Calculations on SbSe2 (space group P-3m1) with PBEsol+D3(BJ) yield a calculated band gap of 0.00 eV.
Calculations on BaAl2O4 (space group P6322) (-1.2% biaxial strain in the (0001) plane) with optPBE-vdW yield a mean electron effective mass of 0.45 m_e.
Calculations on La2In2Ge2O (space group I4/mmm) (on the lattice of La2Y2Ge2O) with HSE06 hybrid DFT yield a calculated band gap of 0.00 eV.
Calculations on Ag2KPSe4 (space group No. 23) (cell parameters taken from KAu2PSe4) with DFT (PBEsol) yield a mean electron effective mass of 0.88 m_e.
Calculations on GaSiSnY (space group No. 123) ((110) in-plane biaxial strain of +3%) with r2SCAN meta-GGA yield a density of states within about 0.2 eV of the Fermi level of 0.397 states/eV per atom, an energy relative to the unstrained cell of 15.29 meV/atom and a mean in-plane stress, positive in tension of 3.687 GPa.
Calculations on Ge4Mn2Sc (space group No. 139) with HISS yield a volume of 17.7 Å³/atom.
Calculations on BaGeO6Te (space group No. 188) with r2SCAN meta-GGA yield a formation energy of -2.03 eV/atom.
Calculations on Ga2O6SnZn (space group No. 146) (uniaxial ε_[11-20] = +3%, ε⊥ = 0) with DFT-LDA yield a mean electron effective mass of 0.19 m_e.
Calculations on AlMnNi5 (space group No. 123) with HSE12 (remark: not the ground state; doubtful: it relaxed to a cell whose proportions differ from the given one's by over 8%) yield a calculated band gap of 0.00 eV.
With r2SCAN+rVV10, we obtain for MnRh4Zr5 (space group No. 123) a volume of 17.2 Å³/atom.
With DFT (PBEsol), we obtain for Cs2F5In (space group No. 123) (remark: without LO-TO splitting) a highest zone-center phonon frequency of 477 cm-1.
Calculations on V3GaC (space group Cmcm) with DFT (PBEsol) yield a density of states within about 0.2 eV of the Fermi level of 0.617 states/eV per atom.
Calculations on vacancy-ordered double perovskite Br6Cs2Sn with DFT (PBEsol) (remark: doubtful) yield a static dielectric constant of 6.8.
With DFT-LDA, we obtain for AuPb2Pt (space group No. 164) a bulk modulus of 97 GPa.
Calculations on Ag2Ba2InS2Se4Y (space group No. 12) ([100] axis strained uniaxially by +1.5%) with DFT (PBEsol) yield a volume of 24.8 Å³/atom.
With HSE06 hybrid DFT, we obtain for Ge3S3Sc2Te3 (space group No. 160) a density of states within about 0.4 eV of the Fermi level of 0.167 states/eV per atom.
With r2SCAN+D4, we obtain for C14H18Au2Cl4N2 (space group No. 12) ((001) in-plane biaxial strain of +1.5%) a calculated band gap of 1.84 eV.
Calculations on Sr6IrO (space group P-31m) with r2SCAN+rVV10 yield a formation energy of -0.69 eV/atom.
Calculations on FeNO4 (space group C2) with mBEEF yield a largest spin moment on one atom of 4.041 μB.
With HSE06 hybrid DFT, we obtain for Ba2O7Sn2Sr (space group No. 139) a calculated smallest direct gap of 4.183 eV.
Calculations on CO2 (space group P42/mnm) with DD-r2SCANH yield a calculated smallest direct gap of 12.39 eV.
With r2SCAN meta-GGA, we obtain for PtS6Se2Zr3 (space group No. 166) ([0001] axis strained uniaxially by +0.8%) a calculated smallest direct gap of 0.751 eV.
Calculations on AlB4Sb3As2 (space group R3m) (+1.5% uniaxial strain along [11-20]) with DFT (PBEsol) (remark: doubtful: the cells may differ in a second way, such as a distortion that only some of them made, so their differences needn't come from the stated change) yield a density of states within about 0.2 eV of the Fermi level of 0.248 states/eV per atom, an energy relative to the unstrained cell of 1.178 meV/atom and a uniaxial stress, positive in tension of 2.178 GPa.
With RPA@r2SCAN, we obtain for Ru3V (space group No. 221) a formation energy of -0.10 eV/atom.